crystal; space group; functional; result
Ca5Pb3; P63/mcm; r²SCAN+rVV10; magnetic moment 0.00 μB/atom
TiNa3RbS4; R3m; the Bethe-Salpeter equation (on r²SCAN's bands); "BSE-calculated electron–hole binding energy of the lowest-lying spin-singlet exciton 2.123 eV; energy of the first bright exciton relative to the lowest singlet exciton 184 meV; total oscillator strength of the lowest bright exciton 0.16 per nm³; lowest bright exciton oscillator strength for optimally polarised light 0.5 per nm³; E(S_1) − E(T_1) 211.8 meV"
SnNaIBr2; Cc; r²SCAN+rVV10; magnetic moment 0.00 μB/atom
La3RbTe4; R-3m; phonons alone in PBEsol, at 300 K; 300 K mean free path of conduction electrons 4.6 nm
CaB5As; P4mm; DFT (r2SCAN); atomic volume 13.2 Å³/atom
RhNiCa2N2; Pmmm; DFT (r2SCAN); magnetic moment 0.00 μB/atom
Nb5Sb4; I4/m; r²SCAN, from the optical spectrum; free-carrier plasma frequency ω_p 2.72 eV
tetragonal perovskite rubidium tantalate; P4mm; hybrid DFT (HSE06); "calculated direct band gap 4.22 eV; calculated E_g (with SOC) 3.48 eV"
NiAs-type PtSb; P6_3/mmc; r²SCAN+rVV10; magnetic moment 0.00 μB/atom
delafossite LuAgO2; -; r²SCAN+rVV10; ΔH_f -2.50 eV/atom
CsInS2; C2/c; r²SCAN+rVV10; magnetic moment 0.00 μB/atom
LuBN; Cmcm; DFT (PBE); ΔH_f -1.23 eV/atom